DFT results

formula & space group & system & method & remark & result \\
\hline
In2GaTe3 & I4/mmm & (110) surface, 6.1 Å film & DFT (r2SCAN) & doubtful & DOS within ~0.2 eV of E$_{F}$ 0.348 states/eV per atom \\
tetragonal Ir$_{3}$Rh$_{5}$ & P4/mmm, #123 & (110) surface plane, slab thickness = 7.6 Å & DFT (PBEsol) & - & DOS within ~0.2 eV of E$_{F}$ 1.737 states/eV per atom \\
Sr4Pt2Au & R-3m & - & hybrid DFT (HSE06) & - & DOS within ~0.2 eV of E$_{F}$ 0.443 states/eV per atom \\
Cr2Pt6B & Fm-3m & (111) surface, 13.8 Å film & DFT (PBEsol) & - & DOS within ~0.2 eV of E$_{F}$ 0.949 states/eV per atom; spin polarization near the Fermi level 69.61 %; largest local spin magnetic moment μ$_{spin}$ 3.381 μB \\
trigonal ordered Zr$_{0.75}$Ti$_{0.25}$As & P3m1, #156 & - & DFT (r2SCAN) & - & DOS within ~0.2 eV of E$_{F}$ 0.359 states/eV per atom \\
cubic RuTaV$_{2}$ & F$\bar{4}$3m, #216 & (110) surface plane, slab thickness = 4.3 Å & TM & doubtful & DOS within ~0.2 eV of E$_{F}$ 1.056 states/eV per atom \\
tetragonal Cu$_{2}$Sc$_{2}$Sn & P4/mbm, #127 & (100) surface plane, slab thickness = 7.1 Å & DFT-LDA & doubtful & DOS within ~0.2 eV of E$_{F}$ 0.794 states/eV per atom \\
tetragonal Mg$_{4}$Sr & I4/m, #87 & (110) surface plane, slab thickness = 15.2 Å & hybrid DFT (HSE06) & - & DOS within ~0.2 eV of E$_{F}$ 0.495 states/eV per atom \\